First-principles data

r²SCAN+rVV10 predicts that Pd2PtSe6 (C2/m) has a real permittivity ε′ at 633 nm of 6.8 and an ε″(633 nm) of 24.

r²SCAN+rVV10 predicts that NpB2O6 (C2) has a bulk/shear modulus ratio of 1.66, a vl of 4.32 km s⁻¹, a shear-wave speed cs of 2.50 km s⁻¹, a mean sound velocity vm of 2.77 km s⁻¹, a Debye characteristic temperature of 356 K and a theoretical minimum κL of 0.96 W/(m K).